First-principles data

- OH⁻-mediated Ge–Si bond scission in the SiGe model cluster GeHF₂-SiH₃ in water, 3 further explicit waters, etchant at 1 mol/L, associative path: r2SCAN-D4/SMD//B3LYP-D4 (remark: this method missed its lab check; rough, as its top isn't a saddle; ωB97M-V's barriers for Ge and SiGe are far above those from measured etch rates) Gibbs free energy of activation ΔG‡ at 25 °C for the greatest climb from the reactants or any previously reached minimum 129.4 kJ mol⁻¹, log10 of the Eyring rate constant per bond (s⁻¹) at 25 °C and 1 M etchant -9.9
- attack by H₃PO₄(aq) on the SiON model cluster Si(OSiH₃)₂(OH)-NHSiH₃ with rupture of the Si–N bond, 3 further explicit waters, etchant at 1 mol/L, associative path: PBE0-D3(BJ)/SMD//B3LYP-D4 (remark: this method missed its lab check; ωB97M-V's Si-N barriers are far below those from measured etch rates) Gibbs free energy of activation ΔG‡ at 25 °C for the greatest climb from the reactants or any previously reached minimum 40.8 kJ mol⁻¹, log10 of the Eyring rate constant per bond (s⁻¹) at 25 °C and 1 M etchant 5.6
- the aqueous cleavage of the Si-C bond of SiF3-CH3 (a cluster model of a low-k organosilicate) by water, 2 further explicit waters, in pure water, associative path: DLPNO-CCSD(T)/CBS//B3LYP-D4 plus ωB97M-V/SMD solvation (remark: this method missed its lab check) Gibbs free energy of activation ΔG‡ at 25 °C for the greatest climb from the reactants or any previously reached minimum 173.1 kJ mol⁻¹, common logarithm of the transition-state theory (TST) rate per bond per second in pure water at 25 °C -17.5
- Si-Si bond cleavage in Si(OH)₂F-SiH₃ (a cluster model of silicon) by OH⁻ in aqueous solution, 3 further explicit waters, etchant at 1 mol/L, associative path: ωB97M-V/C-PCM//B3LYP-D4 (remark: this method missed its lab check) Gibbs free energy of activation ΔG‡ at 25 °C for the greatest climb from the reactants or any previously reached minimum 38.9 kJ mol⁻¹, log10 of the Eyring rate constant per bond (s⁻¹) at 25 °C and 1 M etchant 6.0
- aqueous cleavage of the Si-O bond of Si(OH)-O at a corner of the cube Si8O12, whose other corners bear H (a cluster model of SiO2) by H3PO4, 3 further explicit waters, etchant at 1 mol/L, associative path: LC-ωPBE-D3(BJ)/SMD//B3LYP-D4 (remark: this method missed its lab check) Gibbs free energy of activation ΔG‡ at 25 °C for the greatest climb from the reactants or any previously reached minimum 75.1 kJ mol⁻¹, log10 of the Eyring rate constant per bond (s⁻¹) at 25 °C and 1 M etchant -0.4
- H₂PO₄⁻-mediated Si–O bond scission in the SiO₂ model cluster Si(OH)₂F-OSiH₃ in water, 3 further explicit waters, etchant at 1 mol/L, associative path: ωB97M-V/C-PCM//B3LYP-D4 (remark: this method missed its lab check) Gibbs free energy of activation ΔG‡ at 25 °C for the greatest climb from the reactants or any previously reached minimum 40.4 kJ mol⁻¹, log10 of the Eyring rate constant per bond (s⁻¹) at 25 °C and 1 M etchant 5.7
- the aqueous cleavage of the Si-C bond of Si(OH)3-CH=CH2 (a cluster model of a low-k film, as made or after a plasma) by OH⁻, 3 further explicit waters, etchant at 1 mol/L, associative path: PBE0-D3(BJ)/SMD//B3LYP-D4 (remark: this method missed its lab check; B3LYP-D4 and ωB97M-V disagree, so the saddle may be misplaced) Gibbs free energy of activation ΔG‡ at 25 °C for the greatest climb from the reactants or any previously reached minimum 114.7 kJ mol⁻¹, log10 of the Eyring rate constant per bond (s⁻¹) at 25 °C and 1 M etchant -7.3
- the aqueous cleavage of the Si-O bond of Si(OH)-O at a bridgehead of the cage Si(OSiH2O)3SiH (a cluster model of SiO2) by HF, 3 further explicit waters, etchant at 1 mol/L, associative path: LC-ωPBE-D3(BJ)/SMD//B3LYP-D4 (remark: this method missed its lab check) Gibbs free energy of activation ΔG‡ at 25 °C for the greatest climb from the reactants or any previously reached minimum 58.8 kJ mol⁻¹, log10 of the Eyring rate constant per bond (s⁻¹) at 25 °C and 1 M etchant 2.5